Calculated properties

- hexagonal La<sub>2</sub>O<sub>3</sub>, Ti<sub>La</sub>, charge 0, spin 1/2, about Cs symmetry, nucleus: Ti with 4 O at 1.91 to 2.03 Å, part of the defect and with the most spin: PBEsol on HSE06 geometries net spin on the atom (in its Voronoi cell) 0.757 electrons
- diamond cubic Si (Fd-3m, cubic), nearest-neighbor Au<sub>Si</sub>–Fe<sub>i</sub> pair, charge -1, spin 2, about Cs symmetry, nucleus: Si with 3 Si at 2.34 to 2.39 Å, 1 Au at 2.44 Å and 1 Fe at 2.63 Å, 2.63 Å from the atom with the most spin, mean of 2 alike: r2SCAN on HSE06 geometries (remark: the ground state is unsure; the isotropic part lacks core polarization) isotropic ²⁹Si hyperfine coupling a -19.9 MHz, axial ²⁹Si hyperfine coupling b (A∥ = a + 2b) -4.67 MHz
- transition state of the gas-phase protolysis Ti(CH3)2Cp2 + HI → Ti(CH3)2CpI + CpH, singlet channel, step 2 out of 2: ωB97X-D3(BJ) H-C distance (bond that the reaction forms) 1.13 Å, H-C Mayer bond order (bond that the reaction forms) 0.77
- 4H-SiC (P6<sub>3</sub>mc, hexagonal), defect pair of Mg substituting for Si and vanadium substituting for Si, 4H polytype, charge 0, spin 1/2, on the hexagonal site of Si and the quasi-cubic site of Si, about C1 symmetry, nucleus: V with 4 C at 1.82 to 1.94 Å, part of the defect, 4.98 Å from the atom with the most spin: HSE06 hybrid DFT (remark: not checked against measurements) quadrupole coupling eQVzz/h of ⁵¹V 3.33 MHz, field-gradient asymmetry η 0.26
- amorphous In-Zn-O with In:Zn = 5:1, O atom (neighbours In at 2.00 Å (which has 4 O), In at 2.03 Å (5 O), In at 2.19 Å (5 O); 3.04 Å from the defect) at an O vacancy (charge +2; the missing O was bonded to 1 In and 2 Zn; nearest metals In at 2.4 Å, Zn at 2.4 Å, Zn at 2.7 Å, In at 3.6 Å and In at 3.7 Å), 1 eV broadening applied, energy calibrant: measured ZnO peak: LAK with a full core hole on r2SCAN geometries (remark: such values missed their lab check; a learned potential made the glass) onset of the O K-edge absorption (where the cross-section reaches 0.25 Mb) 530.29 eV, centroid of the O K-edge absorption (over 528 to 548 eV) 538.25 eV, peak energy of the O K-edge absorption (1st of 3 peaks) 534.0 eV, peak energy of the O K-edge absorption (2nd of 3 peaks) 540.5 eV, peak energy of the O K-edge absorption (3rd of 3 peaks) 545.5 eV
- α-cristobalite SiO2(101) with 4.9 single silanols per nm², band of the O-H stretch of weakly hydrogen-bonded OH bonded to Si (one mode per cell) at the reacting site after the step O-HfCl3* + H2Se → O-HfCl2(SeH)* + HCl (earlier: HfCl4 binds at O-H and loses Cl as HCl), 1.6 nm² cell: DFT (PBEsol) (remark: such values missed their lab check in r2SCAN+rVV10; the product may have lower forms) harmonic wavenumber 3198 cm-1
- β-Ga2O3 (C2/m), Ir on Ga's site, charge +2, spin 1, on the Ga site with 6 O at a mean 2.00 Å, about Cs symmetry, nucleus: O with 2 Ga at 1.90 to 2.03 Å and 1 Ir at 1.94 Å, 1.94 Å from the atom with the most spin, mean of 2 alike: r2SCAN on HSE06 geometries quadrupole coupling eQVzz/h of ¹⁷O -4.67 MHz, net spin on the atom (in its Voronoi cell) 0.165 electrons
- amorphous In-Ga-Zn-O (In:Ga:Zn = 2:3:1), O atom (bonded to 1 In and 2 Zn; 3.14 Å from the defect) at an O vacancy (charge +2; the missing O was bonded to 2 In and 1 Ga; nearest metals In at 2.1 Å, In at 2.4 Å, Ga at 2.8 Å, Ga at 3.1 Å and Zn at 3.3 Å): HSE06 on r2SCAN geometries (remark: such values missed their lab check; a learned potential made the glass; includes a lasting rearrangement of the glass; the sign means little, as η is near 1) quadrupole coupling C_Q of ¹⁷O -5.46 MHz
- ordered In<sub>0.5</sub>Al<sub>0.5</sub>P (P-4m2, tetragonal), Ni<sub>Al</sub>: HSE06 hybrid DFT (remark: less sure for a partly filled d or f shell; this method missed its lab check) transition level above valence band (0/-1) 0.27 eV, transition level below conduction band (0/-1) 1.99 eV, transition level above valence band (-1/-2) 1.77 eV, transition level below conduction band (-1/-2) 0.49 eV
- amorphous In-Ga-O with In:Ga = 3:1, O atom (neighbours Ga at 1.84 Å (which has 4 O), In at 2.16 Å (6 O), In at 2.18 Å (6 O), In at 2.52 Å (6 O)), melt-quench model no. 5, without defects: r2SCAN ΔSCF (remark: not checked against measurements; a learned potential made the glass) core-level O 1s binding-energy shift (relative to its element's mean in the defect-free film) 0.53 eV
- clean GaAs(110), strained by −3.0% in its plane, neutral Si atom on Ga's site, 1.27 nm² cell: r2SCAN+rVV10 (remark: this method missed its lab check) segregation energy from the sixth atomic layer to the top atomic layer (negative if favourable) -0.75 eV, segregation energy from the sixth atomic layer to the second atomic layer (negative if favourable) -0.39 eV, segregation energy from the sixth atomic layer to the third atomic layer (negative if favourable) -0.34 eV, segregation energy from the sixth atomic layer to the fourth atomic layer (negative if favourable) -0.15 eV
- reaction Ru(C6H6)(chd)* → Ru(cyclo[CH2CHCHCHCHCH])(C6H6)* + H* on Ru(10-15) precovered with 5.9 O per nm², 1.69 nm² cell, chd: 1,3-cyclohexadiene: harmonic transition-state theory on optB88-vdW//rev-vdW-DF2 (remark: the same calculation in rev-vdW-DF2 missed its lab check on clean surfaces' barriers; the barrier may be far too high, as the path may not begin at the reactant's lowest pose; the layer rearranges into a higher form than its reference, and a lower one may exist; the search may have missed a lower arrangement of the layer; the barrier may be too low, as DFT didn't follow the whole path; may be too fast, as any rise to the separated fragments isn't counted) log10 of the reaction probability per collision from the gas (300 °C, if the layer doesn't block it) 0.0
- solid Y(C14H26NO2)3 (C14H26NO2 has SMILES COCCN=C(C=C([O-])C(C)(C)C)C(C)(C)C), molecular crystal, sp. gr. P21/c, Z(primitive) = 4, assumed isotypic with the Er analogue: PBE0-D4//rev-vdW-DF2 (remark: the same calculation in rev-vdW-DF2 missed its lab check on differences between like compounds) static sublimation energy (no vibrations) 151.1 kJ/mol, sublimation enthalpy at 298 K (estimated as the static energy minus 2RT) 146.1 kJ/mol, D4 dispersion part of the static sublimation energy 187.0 kJ/mol
- gaseous PdCpH⁻, anion of: (cyclopentadienyl)hydridopalladium: ωB97M-V//ωB97X-D3(BJ) ground-state spin multiplicity 2
- gaseous Ti(GeH3)(NMe2)3, name: tris(dimethylamido)(germyl)titanium: binary-encounter-Bethe (BEB) theory on Hartree-Fock orbitals with an ωB97M-V threshold (remark: not checked against measurements) peak total electron-impact ionization cross section 30.9 Å², electron energy at the peak of the ionization cross section 73 eV
- activated complex in the gas-phase protolytic reaction between In(CH<sub>3</sub>)<sub>3</sub> and CH<sub>3</sub>SH that yields In(CH<sub>3</sub>S)(CH<sub>3</sub>)<sub>2</sub> and CH<sub>4</sub>, on the singlet surface: ωB97X-D3(BJ) H-C distance (forming bond) 1.54 Å, H-C Mayer bond order (forming bond) 0.31
- amorphous Ga-Zn-O with Ga:Zn = 5:1, O atom (bonded to 2 Ga and 1 Zn; 3.91 Å from the defect) at interstitial H (charge -1; as H on metal; nearest metals Zn at 1.7 Å, Ga at 1.7 Å, Zn at 2.8 Å, Ga at 3.1 Å and Ga at 3.1 Å): r2SCAN meta-GGA (remark: not checked against measurements; a learned potential made the glass; usually not the lowest form at this charge; without the cell's charged background, about 0.2 eV higher per unit of positive charge; with the core hole its sign may differ) initial-state O 1s binding-energy shift (relative to its element's mean in the defect-free film) -0.04 eV, initial-state O 1s binding-energy shift (relative to the same atom without the defect) 0.01 eV
- Te-site-doped ZnTe (F-43m) with 2.8×10²⁰ P atoms per cm³ (1.56% of that sublattice), neutral dopants in a periodic supercell, undoped r2SCAN+rVV10 lattice parameters: r2SCAN meta-GGA (remark: the same calculation in HSE06 missed its lab check) change from spin-orbit coupling in the optical effective mass (undoped host with as many holes in rigid bands) 6 %
- ZrC (Fm-3m, cubic), W diffusion via vacancies, on the Zr sublattice, in a pair with one Zr vacancy: r2SCAN meta-GGA (remark: not checked against measurements) solute-vacancy binding energy (positive if they attract) 0.73 eV
- Sb-doped Zn<sub>2</sub>SnO<sub>4</sub> (P<sub>4122</sub>), 6.25% Sb_Zn, 1.5×10²¹ cm⁻³, ordered neutral dopants, site CN = 4 (O neighbors), undoped-host lattice (r2SCAN), site sym. 2, w/o SOC: r2SCAN meta-GGA (remark: not checked against measurements) calculated mean energy of the Sb s level in the gap (above the valence band edge) 1.02 eV, calculated bottom of the Sb s level in the gap (above the valence band edge) 0.86 eV, calculated top of the Sb s level in the gap (above the valence band edge) 1.10 eV, filling of the Sb s level in the gap 100 %, share on Sb of the Sb s level in the gap 27 %
- hydroxylated rutile SnO<sub>2</sub>(110) with 4.7 terminal OH and 4.7 bridging OH per nm², reaction O-SnCl3* + H2O → O-SnCl2(OH)* + HCl (co-reactant's ligand exchange; following O-H* + SnCl4 → O-SnCl3* + HCl; the grafted Sn is bonded to one O and one OH of the surface), cell cross-section 1.29 nm² parallel to the surface: transition-state theory on r2SCAN+rVV10 (remark: this method missed its lab check on barriers; sensitive to the slab's thickness; the products lie above the transition state) log10 of the rate constant of crossing the barrier in s⁻¹ (from the adsorbed state, 300 °C) 4.7, log10 of the rate constant of crossing the barrier in s⁻¹ (from the adsorbed state, 400 °C) 6.0
- O_i defect in amorphous In-Zn oxide, cation ratio In:Zn = 1:3, site whose q = 0 relaxed structure is a peroxide, cation distances 1.98 Å (Zn) and 2.00 Å (Zn) for one O, 1.99 Å (Zn) and 2.14 Å (In) for the other: r2SCAN meta-GGA (remark: a learned potential made the glass; not checked against measurements, and a related check on crystals missed; the RPA puts such levels lower in energy; one site in one model; includes a lasting rearrangement of the glass) transition level below conduction band (0/-2) 0.44 eV
- HfSiO4 (I41/amd), F on O's site next to La on Hf's site, in its lowest form at each charge: HSEsol (remark: not checked against measurements) relaxation volume (charge +1, Fermi level at the valence band top) 17.6 Å³, relaxation volume (charge +1, Fermi level at the conduction band bottom) 21.2 Å³
- layered hexagonal (held flat) AlN with Mg on 12.5% of the cation sites and Zr on 12.5% of the cation sites, with the dopants filling adjacent basal planes in turn, relaxed lattice, Al<sub>36</sub>Mg<sub>6</sub>Zr<sub>6</sub>N<sub>48</sub> simulation cell: r2SCAN+rVV10 volume per cation site 21.27 Å³, c/a ratio 1.233
- RhSi (Pnma, orthorhombic), S<sub>i</sub> migration, kick-out of Si by S, highest saddle for diffusion along [010], S coordinated by 3 Si and 4 Rh, host Si atoms displaced from their lattice sites: r2SCAN meta-GGA (remark: rough, from a coarse k-mesh) relaxation volume 20.7 Å³
- dissociative step Si<sub>2</sub>Cl<sub>6</sub>* → 2 SiCl<sub>3</sub>* on the Si-terminated TaSi<sub>2</sub>(10-12) slab precovered to 11.8 Si nm⁻², 1.53 nm² of surface per periodic cell: harmonic transition-state theory on r2SCAN+rVV10//rev-vdW-DF2 (remark: the same calculation in rev-vdW-DF2 missed its lab check on clean surfaces' barriers; may be too fast, as any rise to the separated fragments isn't counted) log10 of the forward rate constant in s⁻¹ (200 °C) -5.3, log10 of the forward rate constant in s⁻¹ (300 °C) -2.2, log10 of the forward rate constant in s⁻¹ (400 °C) 0.0, log10 of the reaction probability per collision from the gas (300 °C) -13.8
- WF<sub>6</sub> on AlN(0001) carrying F at a 3:4 ratio to the top Al atoms, molecular adsorption, coverage 1.00 nm⁻²: HSE06-D3//r2SCAN+rVV10 (remark: not checked against measurements; the slab has an unscreened polarization field; a bond of the surface opens) adsorption energy (negative if bound) -2.22 eV
- otherwise clean (001) surface of GaAs in the β2(2×4) structure, reaction AsH3(g) + Cl* → AsH2* + HCl(g) (exchange with a surface group; the molecule's H atom bonds to the surface group's Cl atom, and the rest of the molecule stays on the surface) at a surface Ga atom at the trench's edge, As-H at a neighbouring site, 2.55 nm² periodic surface cell: transition-state theory on rev-vdW-DF2//r2SCAN+rVV10 (remark: not checked against measurements) log10 of the rate of crossing the barrier in s⁻¹ (from the gas at 1 Torr, per free site, 400 °C) -5.3, log10 of the rate of crossing the barrier in s⁻¹ (from the gas at 1 Torr, per free site, 550 °C) -3.7, log10 of the rate of crossing the barrier in s⁻¹ (from the gas at 1 Torr, per free site, 700 °C) -2.6, log10 of the rate constant of crossing the barrier in s⁻¹ (from the adsorbed state, 400 °C) 1.3, log10 of the rate constant of crossing the barrier in s⁻¹ (from the adsorbed state, 550 °C) 3.5, log10 of the rate constant of crossing the barrier in s⁻¹ (from the adsorbed state, 700 °C) 5.0
- (0001) surface of β-Si<sub>3</sub>N<sub>4</sub> covered by 6.0 NH<sub>2</sub> and 6.0 NH per nm², reaction N-SiH2(NEt2)* + NH2 → N-SiH(NH2)(NEt2)* + H (ligand's substitution by a radical; following N-H* + SiH2(NEt2)2 → N-SiH2(NEt2)* + HNEt2; the grafted Si is bonded to one NH of the surface), cell cross-section 1.50 nm² parallel to the surface: transition-state theory on HSE06-D3(BJ)//r2SCAN+rVV10 with a ωB97M-V cluster correction (remark: not checked against measurements; a barrierless path may exist; a higher saddle may lie on the way; a lower path may exist; an electron probably moves on adsorption; the surface has already gained unpaired spins) log10 of the rate constant of crossing the barrier in s⁻¹ (from the adsorbed state, 100 °C) 5.9, log10 of the rate constant of crossing the barrier in s⁻¹ (from the adsorbed state, 200 °C) 7.4, log10 of the rate constant of crossing the barrier in s⁻¹ (from the adsorbed state, 300 °C) 8.5, log10 of the rate constant of crossing the barrier in s⁻¹ (from the adsorbed state, 400 °C) 9.2
- GaN(0001) with 75% of the surface Ga atoms terminated by NH<sub>2</sub> and 25% by NH<sub>3</sub>, after replacement of 8.6 NH<sub>2</sub>/nm² with Cl, reaction NH2(surface) + 1/2 Cl2(g) → Cl(surface) + 1/2 N2(g) + H2(g), simulation cell with a 1.05 nm² cross-section parallel to the surface: r2SCAN+rVV10 (remark: not checked against measurements; the polar slab has an unscreened field) mean reaction energy (from zero up to this coverage) -0.80 eV
- GaP (F-43m), Si on Ga's site at the Ga core of the Lomer edge dislocation, Burgers vector 1/2⟨110⟩, line along ⟨110⟩, glide plane (001), core structure: 5/7 ring, one defect per 15.4 Å of line: r2SCAN meta-GGA (remark: the crystal between the cell's cores is strongly sheared) distance from Si to its nearest atom (at the core, charge +1) 2.20 Å, Löwdin charge of Si (at the core, charge +1) 0.48 e, distance of its best site from the core's centre (charge +1) 4.4 Å, excess Voronoi volume of its best site in the clean core (charge +1) -10.6 %
- amorphous In-Ga-Zn-O (In:Ga:Zn = 4:1:1), Ga atom (neighbours O at 1.82, 1.83, 1.84 and 1.98 Å; nearest metal Ga at 3.11 Å; 2.52 Å from the defect) at interstitial H (charge +1; as a hydroxyl; nearest metals Zn at 2.4 Å, Ga at 2.5 Å, In at 2.6 Å, In at 2.8 Å and In at 2.9 Å): LAK ΔSCF on r2SCAN geometries (remark: not checked against measurements; a learned potential made the glass; without the cell's charged background, about 0.2 eV higher per unit of positive charge) core-level Ga 2p binding-energy shift (relative to its element's mean in the defect-free film) 0.62 eV